| compound | space group | case | method | result |
|---|---|---|---|---|
| W2Ta | P21/m, #11 | - | r2SCAN+rVV10 | density of states within about 0.4 eV of the Fermi energy 0.454 states/eV per atom |
| AlCo2Ta | Fm-3m, #225 | iridium-on-cobalt substitution (Ir(Co)), 1-in-16 replacement | BEEF-vdW | density of states within about 0.4 eV of the Fermi energy 0.463 states/eV per atom; spin polarisation near the Fermi level 3.10 %; total spin magnetic moment of the cell 15.89 μ_B; maximum local spin moment 1.097 μ_B |
| MgInGa4O8 | F-43m | - | DFT-r2SCAN | density of states within about 0.4 eV of the Fermi energy 0.092 states/eV per atom; ΔE_mix vs. F-43m MgGa5O8 and F-43m MgIn5O8 -0.623 meV/atom |
| Ti4MoC4N | R-3m | O substituting for N, 1 in 4 | DFT-PBEsol | density of states within about 0.4 eV of the Fermi energy 0.359 states/eV per atom |
| Al6Ni3Co2Rh | P4mm, #99 | - | DFT-PBEsol | density of states within about 0.4 eV of the Fermi energy 0.466 states/eV per atom; spin polarisation near the Fermi level 2.39 %; maximum local spin moment 0.143 μ_B |
| NbW2TiSe8 | P-6m2, #187 | - | LAK | density of states within about 0.4 eV of the Fermi energy 0.322 states/eV per atom |
| Ca3Au8Si3 | P-1 | neutral Si-on-Au antisite (site 4 of 4), 28-atom cell | HISS | density of states within about 0.4 eV of the Fermi energy 0.278 states/eV per atom |
| GaGeSb | P-3m1, #164 | neutral germanium vacancy (V(Ge)), simulation box of 24 atoms | DFT-r2SCAN | density of states within about 0.4 eV of the Fermi energy 0.251 states/eV per atom |
| BiGa3Pt4Sr2 | C222, #21 | lithium-on-gallium substitution (Li(Ga)) (4-fold site), 1-in-9 replacement | DFT-r2SCAN | density of states within about 0.4 eV of the Fermi energy 0.424 states/eV per atom |
| CuMgBaAs2 | I-4m2, #119 | neutral barium vacancy (V(Ba)), simulation box of 25 atoms | mTASK | density of states within about 0.4 eV of the Fermi energy 0.533 states/eV per atom |
| Sn3Hf5 | P63/mcm, #193 | neutral tin self-interstitial (Sn(i)), simulation box of 32 atoms | r2SCAN+rVV10 | density of states within about 0.4 eV of the Fermi energy 0.468 states/eV per atom |
| MoTa2N3 | P-6m2, #187 | - | HISS | density of states within about 0.4 eV of the Fermi energy 0.254 states/eV per atom |